- 3-layer stack of MoSi2N4 in AbBcBbA BaAcAaB AbBcBbA stacking, atomic planes listed from the bottom, A/B/C for anions and a/b/c for cations: rev-vdW-DF2 (remark: not checked against measurements; this method probably binds layers somewhat too strongly) interlayer binding energy E_b per interface 25.44 meV/Å²
- amorphous indium zinc oxide with an atomic In:Zn ratio of 1:3, H atom (neighbours Zn at 1.62 Å (which has 3 O), In at 1.97 Å (6 O); nearest O at 2.52 and 2.67 Å) at an O vacancy holding one H (charge 0; as H on metal; the missing O was bonded to 2 In and 2 Zn; nearest metals In at 2.0 Å, Zn at 2.1 Å, Zn at 2.3 Å, In at 2.6 Å and Zn at 2.7 Å): LAK on r²SCAN geometries (remark: not checked against measurements; a learned potential made the glass; it may ionize in a larger cell; this form is never the stable one in HSE06) isotropic hyperfine coupling a_iso(¹H) 11.7 MHz, principal ¹H hyperfine coupling constant of least magnitude 10.7 MHz, middle eigenvalue of the ¹H hyperfine matrix (ordered by magnitude) 11.2 MHz, ¹H HFCC (largest-magnitude principal component) 13.2 MHz